With PBEsol, we obtain for triclinic Cu2ZnSnS3Se in P1 (+2% uniaxial deformation along [010], cell otherwise fixed) a strain energy Es of 2.451 meV per atom and a longitudinal stress in uniaxial tension (+) or compression (−) of 1.926 GPa.
With PET-OMat-S+D3(BJ) (machine-learned potential), we obtain for monoclinic Li2AcGaSe3S in Cm (remark: without LO-TO splitting) a highest Γ-point phonon frequency of 378 cm^-1.
Calculations on cubic VPtAl in F-43m with r2SCAN (remark: doubtful: the gap is so narrow that the bands may be inverted) yield a harmonic average of the effective mass of holes over crystal directions of 0.350 m0.
Calculations on tetragonal ZrNi2P2 in I4/mmm ((100) biaxial strain, ε∥ = +1%, ε⊥ = 0) with r2SCAN yield a calculated VBM–CBM gap of 0.00 eV.
Calculations on ZnTiGa2 in P4/mmm with PET-MAD-S 1.6 (machine-learned potential) yield a softest optical mode frequency at q = 0 (negative if unstable) of 136.1 cm^-1.
Calculations on NaCl-type MgTe with r2SCAN yield an average lattice thermal conductivity at 300 K of 4.934 W/m-K and a κl,avg (300 K, no isotope scattering) of 5.018 W/m-K.
With MACE-MPA-0 (machine-learned potential), we obtain for tetragonal ZnRu2B2 in P4/mbm a softest optical mode frequency at q = 0 (negative if unstable) of 80.84 cm^-1.
Calculations on cubic MnPd2In in Fm-3m ((001)-plane biaxial strain: +1.5%) with r2SCAN yield a softest optical mode frequency at q = 0 (negative if unstable) of 107.5 cm^-1.
With PBEsol+DMFT, we obtain for tetragonal MoIr2Al in P4/mmm a largest long-lived d-shell local moment in the paramagnetic state of 0.088 μB, a largest instantaneous d-shell magnetic moment of 1.765 μB and a quasiparticle mass enhancement of 1.073.
With HSE06, we obtain for tetragonal VGe2W3 in P4/mmm a ΔHf of 0.23 eV atom⁻¹.
With r2SCAN, we obtain for tetragonal Sc2ZrZn in P4/mmm (remark: doubtful) an average Fermi velocity of 2.422 10⁵ m/s.
Calculations on trigonal CsRbZn2P2 in P-3m1 with PET-OMat-S (machine-learned potential) yield a softest optical mode frequency at q = 0 (negative if unstable) of 39.12 cm^-1, an average lattice thermal conductivity at 300 K of 2.248 W/m-K, a κL perpendicular to c at 300 K of 2.961 W/m-K, a lattice thermal conductivity parallel to c (300 K) of 0.823 W/m-K and a κl,avg (300 K, no isotope scattering) of 2.309 W/m-K.